Computed values

crystal	space group	case	functional	remark	result
Ca2Hf3O8	C2/m	(100) surface, 10.5 Å film	MACE-MPA-0 (machine-learned potential)	-	surface energy γ 0.75 J m⁻²
FeNi	-	(110) thin film, ~10 Å thick ({110} of the parent cubic lattice), outermost Fe replaced by Co	HSE06 hybrid DFT	-	workfunction 4.07 eV
SnAg2Au	I-4m2, No. 119	(100) surface plane, 4.3 Å thick	r2SCAN meta-GGA	-	mean nearest-neighbour (NN) spacing 2.840 Å; slab thickness d between the centres of the outermost atoms 2.419 Å; minimum interatomic distance 2.819 Å
Sn2RhNiLa	P4/nmm, No. 129	(100) surface plane, 6.6 Å thick	DFT (PBEsol)	-	theoretical band gap 0.00 eV
In4GaAl3N8	Cm	neutral Al vacancy (site 2 of 3), 32-atom cell	DFT-LDA	doubtful: the cell, or its vacuum, may be too small for this result	net spin magnetization integrated over the cell 1 Bohr magnetons; highest spin moment of any atom 0.730 Bohr magnetons
MnTe2S6	C2/m, No. 12	neutral manganese-on-tellurium antisite, 27-atom supercell	B3LYP	-	net spin magnetization integrated over the cell 12 Bohr magnetons; highest spin moment of any atom 3.426 Bohr magnetons
NbTe5	Cmcm, No. 63	-	rev-vdW-DF2	-	N(E) within ~0.4 eV of E_F 0.472 states/eV per atom
Cr2La2CSi2	I4/mmm, No. 139	(100) surface plane, 4.0 Å thick	DFT (PBEsol)	-	workfunction 3.35 eV